Computed values

crystal	method	remark	Schottky barrier height for electrons [eV]	Schottky barrier height for holes [eV]	experiment
IrO2 (110) contact on NaCl (100)	r2SCAN+rVV10 with HSE06 band edges	this method failed a lab check: a barrier's change between two metals on one substrate	2.80	3.89	-
P63/mmc Dy(0001) on I41/amd YVO4(100)	r2SCAN+rVV10 with HSE06 band edges	this method failed a lab check: a barrier's change between two metals on one substrate; 4f levels left out	0.270	4.18	-
Fm-3m Al(111) on P3221 SiO2(01-11)	r2SCAN+rVV10 with HSE06 band edges	this method failed a lab check: a barrier's change between two metals on one substrate	3.83	4.03	Al on SiO2 (amorphous): Schottky barrier for electrons = 3.1 eV (film)
P-3m1 Co2AlSi2(01-11) on Fm-3m MgO(100)	r2SCAN+rVV10 with HSE06 band edges	this method failed a lab check: a barrier's change between two metals on one substrate	2.74	3.95	-